First-principles data

Ta3ReS6 (P6_322) by r2SCAN meta-GGA → shear modulus 94.2 GPa, Young's modulus 229 GPa
Hf2NiP2 (P6_3/mmc) by r2SCAN meta-GGA → shear modulus 95.3 GPa, Young's modulus 243 GPa
Nb5Sb4 (I4/m) by DFT (PBE) → shear modulus 53 GPa, Young's modulus 135 GPa
Na2Te (Fm-3m) by DFT (PBE) → shear modulus 11.2 GPa, Young's modulus 28 GPa
CoAl(BO3)2 (R-3) by r2SCAN+U → shear modulus 156 GPa, Young's modulus 383 GPa
cadmium metasilicate (R-3) by r2SCAN meta-GGA → shear modulus 76 GPa, Young's modulus 201 GPa
Sr2NiSi (P63/mmc) by r2SCAN meta-GGA → shear modulus 9 GPa, Young's modulus 24 GPa
Rb3Mg2PbBi3 (P2/c) by r2SCAN+rVV10 → shear modulus 8 GPa, Young's modulus 21.2 GPa
YCuBi2 (P4/nmm) by r2SCAN meta-GGA → shear modulus 16 GPa, Young's modulus 44 GPa
YCo4B4 (P42/nmc), no spin by r2SCAN meta-GGA → shear modulus 105 GPa, Young's modulus 276 GPa
KLa(CO3)2 (R-3) by r2SCAN+rVV10 → shear modulus 13 GPa, Young's modulus 36 GPa
SrZn2As2 (P-3m1) by r2SCAN meta-GGA → shear modulus 38 GPa, Young's modulus 95 GPa
Ba3GeSi2O9 (Cm) by r2SCAN meta-GGA → shear modulus 29 GPa, Young's modulus 75 GPa
Au6In2Ga (P-62m) by r2SCAN meta-GGA → shear modulus 7 GPa, Young's modulus 21 GPa
lithium iodide (P6_3/mmc) by r2SCAN meta-GGA → shear modulus 12 GPa, Young's modulus 30 GPa [experiment: LiI (NaCl structure, Fm-3m): Young's modulus 27.45 GPa (polycrystal, 298 K, Voigt-Reuss-Hill average of single-crystal constants, from single-crystal elastic constants); LiI (rock salt, Fm-3m): shear modulus 10.89 GPa (single crystal, 295 K, Hill average of single-crystal constants, ultrasonic pulse)]
NaLaBe4N4 (I4/mcm) by r2SCAN+rVV10 → shear modulus 46 GPa, Young's modulus 118 GPa
sodium lutetium sulfide (R-3m) by DFT (PBE) → shear modulus 32.2 GPa, Young's modulus 79 GPa
TiCoB (Pnma) by DFT (PBE) → shear modulus 127.5 GPa, Young's modulus 323 GPa
HfZrPd (P4/nmm) by r2SCAN meta-GGA → shear modulus 54 GPa, Young's modulus 142 GPa
V6WRe (Pm-3) by r2SCAN meta-GGA → shear modulus 33 GPa, Young's modulus 96 GPa
Cs4Au2(CN)Cl (Cm) by r2SCAN+rVV10 → shear modulus 9 GPa, Young's modulus 24 GPa
NaB3CN2 (Amm2) by r2SCAN meta-GGA → shear modulus 70 GPa, Young's modulus 174 GPa
BaCo2Ru2B4 (P-4) by DFT (PBE) → shear modulus 96 GPa, Young's modulus 245 GPa
ZrCoB4 (Cmmm) by r2SCAN meta-GGA → shear modulus 184 GPa, Young's modulus 443 GPa